Simulation summary

| formula | symmetry | method | result |
|---|---|---|---|
| orthorhombic Cu1 In4 Y1 | Cmcm, no. 63 | r2SCAN | 5p orbital population per In atom (occupied states) 2.1; occupied In 5p band center relative to the Fermi level -3.61 eV |
| tetragonal Ga1 Ge2 Sc1 | I4/mmm, no. 139 | r2SCAN | 3d orbital population per Sc atom (occupied states) 2.1; occupied Sc 3d band center relative to the Fermi level -2.46 eV; 4s orbital population per Ga atom (occupied states) 1.3; occupied Ga 4s band center relative to the Fermi level -5.92 eV; 4p orbital population per Ga atom (occupied states) 1.8; occupied Ga 4p band center relative to the Fermi level -4.63 eV |
| cubic N1 O1 Sc6 Zn2 | Fm-3m, no. 225 | r2SCAN | 2p orbital population per N atom (occupied states) 4.2; occupied N 2p band center relative to the Fermi level -4.59 eV |
| orthorhombic As1 Ca1 Mg1 Sb1 Sr1 | Cmc2$_{1}$, no. 36 | r²SCAN+rVV10 | 4p orbital population per As atom (occupied states) 5.0; arsenic 4p band centre (filled states only, valence band top at zero) -1.92 eV |
| InGaWO6 | P-31c | r2SCAN | 5s orbital population per In atom (occupied states) 0.5; indium 5s band centre (filled states only, valence band top at zero) -5.01 eV; 5p orbital population per In atom (occupied states) 0.7; indium 5p band centre (filled states only, valence band top at zero) -3.43 eV; 4s orbital population per Ga atom (occupied states) 0.5; gallium 4s band centre (filled states only, valence band top at zero) -5.52 eV |
| hexagonal In4 Pt4 Y1 | P6$_{3}$/mmc, no. 194 | r2SCAN | 5p orbital population per In atom (occupied states) 2.1; occupied In 5p band center relative to the Fermi level -3.69 eV |
| orthorhombic Sb1 Sc2 Se1 | Pnma, no. 62 | r2SCAN | 4p orbital population per Se atom (occupied states) 4.7; occupied Se 4p band center relative to the Fermi level -4.51 eV |
| RaHfTeO6 | P-31c | r2SCAN | 2p orbital population per O atom (occupied states) 5.1; oxygen 2p band centre (filled states only, valence band top at zero) -1.89 eV |
| orthorhombic Ba3 Ge4 Pd4 | Immm, no. 71 | r2SCAN | 4p orbital population per Ge atom (occupied states) 3.2; occupied Ge 4p band center relative to the Fermi level -2.53 eV |
| BaCaCdP2 | Cmc21 | r²SCAN+rVV10 | 5p orbital population per Ba atom (occupied states) 6.0; barium 5p band centre (filled states only, valence band top at zero) -13.19 eV; 4d orbital population per Cd atom (occupied states) 10; cadmium 4d band centre (filled states only, valence band top at zero) -8.57 eV; 3p orbital population per P atom (occupied states) 4.8; phosphorus 3p band centre (filled states only, valence band top at zero) -1.68 eV |
| tetragonal In4 Ni1 Pd1 | I4/mcm, no. 140 | r2SCAN | 3d orbital population per Ni atom (occupied states) 9.0; occupied Ni 3d band center relative to the Fermi level -1.85 eV; 4d orbital population per Pd atom (occupied states) 9.3; occupied Pd 4d band center relative to the Fermi level -3.47 eV; 5s orbital population per In atom (occupied states) 1.1; occupied In 5s band center relative to the Fermi level -5.57 eV |
| Bi2Fe2O7 | Fd-3m | r²SCAN+U | 6s orbital population per Bi atom (occupied states) 1.8; occupied Bi 6s band center relative to the Fermi level -8.13 eV; 6p orbital population per Bi atom (occupied states) 1.2; occupied Bi 6p band center relative to the Fermi level -4.14 eV; 3d orbital population per Fe atom (occupied states) 5.6; occupied Fe 3d band center relative to the Fermi level -5.98 eV |
| BaMg6Zn3 | P21/m | r2SCAN | 5p orbital population per Ba atom (occupied states) 6.0; occupied Ba 5p band center relative to the Fermi level -13.86 eV; 3d orbital population per Zn atom (occupied states) 10; occupied Zn 3d band center relative to the Fermi level -7.45 eV |
| orthorhombic As1 Bi3 S6 | Cmc2$_{1}$, no. 36 | r²SCAN+rVV10 | 6s orbital population per Bi atom (occupied states) 2.0; bismuth 6s band centre (filled states only, valence band top at zero) -10.04 eV; 6p orbital population per Bi atom (occupied states) 2.1; 4s orbital population per As atom (occupied states) 1.8; arsenic 4s band centre (filled states only, valence band top at zero) -10.29 eV; 4p orbital population per As atom (occupied states) 2.6 |
| hexagonal In3 Ni1 Pd2 Y3 | P-62m, no. 189 | r2SCAN | 4d orbital population per Y atom (occupied states) 2.0; occupied Y 4d band center relative to the Fermi level -2.27 eV; 3d orbital population per Ni atom (occupied states) 8.9; occupied Ni 3d band center relative to the Fermi level -1.55 eV; 4d orbital population per Pd atom (occupied states) 9.3; occupied Pd 4d band center relative to the Fermi level -3.41 eV |
| tetragonal Ba2 Cu2 O11 Tb2 Ti2 | P4/mmm, no. 123 | r²SCAN+U | 3d orbital population per Ti atom (occupied states) 1.9; titanium 3d band centre (filled states only, valence band top at zero) -3.85 eV; 2p orbital population per O atom (occupied states) 5.1; oxygen 2p band centre (filled states only, valence band top at zero) -2.67 eV |